GeSb2Te4(0001) [R-3m]/SrV2O6(100) [Pnma] heterostructure by r²SCAN+rVV10 with HSE06 band edges (remark: this method missed its lab check) => conduction-band offset (GeSb2Te4 minus SrV2O6) -0.26 eV
C2/c Bi2Se3O10(100) on Pnma BiCuS2(100) by r²SCAN+rVV10 with HSE06 band edges (remark: this method missed its lab check) => conduction-band offset (Bi2Se3O10 minus BiCuS2) 0.36 eV
InSe(0001) [P63/mmc]/PbS(111) [Fm-3m] heterostructure by r²SCAN+rVV10 with HSE06 band edges (remark: this method missed its lab check) => conduction-band offset (InSe minus PbS) -0.36 eV
InSb(110) [F-43m]/MoO3(100) [Pnma] heterostructure by r²SCAN+rVV10 with HSE06 band edges (remark: this method missed its lab check) => conduction-band offset (InSb minus MoO3) -0.15 eV
I-42d CuAlSe2(110) on Fd-3m Si(110) by DFT-HSE06 (remark: not checked against measurements) => conduction-band offset (CuAlSe2 minus Si) 0.49 eV
InAs(100) [F-43m]/BaTiO3(100) [Amm2] heterostructure by r²SCAN+rVV10 with HSE06 band edges (remark: this method missed its lab check) => conduction-band offset (InAs minus BaTiO3) -0.17 eV
BaH2(011) [Pnma]/Ba3As2O8(01-15) [R-3m] heterostructure by r²SCAN+rVV10 with HSE06 band edges (remark: this method missed its lab check) => conduction-band offset (BaH2 minus Ba3As2O8) -0.01 eV
Fd-3m Si(111) on Fm-3m K2PdCl6(111) by r²SCAN+rVV10 with HSE06 band edges (remark: this method missed its lab check) => conduction-band offset (Si minus K2PdCl6) -0.18 eV
TlBiS2(10-14) [R-3m]/TiPtGe(110) [F-43m] heterostructure by r²SCAN+rVV10 with HSE06 band edges (remark: this method missed its lab check) => conduction-band offset (TlBiS2 minus TiPtGe) -0.97 eV
KPrS2(0001) [R-3m]/Bi2O2Te(112) [I4/mmm] heterostructure by r²SCAN+rVV10 with HSE06 band edges (remark: 4f levels left out) => conduction-band offset (KPrS2 minus Bi2O2Te) 2.42 eV
LaYO3(100) [Pnma]/Y3Al5O12(110) [Ia-3d] heterostructure by r²SCAN+rVV10 with HSE06 band edges (remark: this method missed its lab check) => conduction-band offset (LaYO3 minus Y3Al5O12) 0.60 eV
Mg2Sn(111) [Fm-3m]/CsPbCl3(100) [Pm-3m] heterostructure by r²SCAN+rVV10 with HSE06 band edges (remark: this method missed its lab check) => conduction-band offset (Mg2Sn minus CsPbCl3) 0.04 eV
Cmcm TlI(001) on F-43m ZnSe(110) by r²SCAN+rVV10 with HSE06 band edges (remark: this method missed its lab check) => conduction-band offset (TlI minus ZnSe) -0.59 eV
P21/c Bi2O3(10-1) on Fd-3m Si(100) by r²SCAN+rVV10 with HSE06 band edges => conduction-band offset (Bi2O3 minus Si) 0.27 eV
MgO(100) [Fm-3m]/PbSe(100) [Fm-3m] heterostructure by r²SCAN+rVV10 with HSE06 band edges (remark: this method missed its lab check) => conduction-band offset (MgO minus PbSe) 4.64 eV
MnO(100) [Fm-3m]/PbSe(100) [Fm-3m] heterostructure by r²SCAN+rVV10 with HSE06 band edges (remark: this method missed its lab check) => conduction-band offset (MnO minus PbSe) 2.37 eV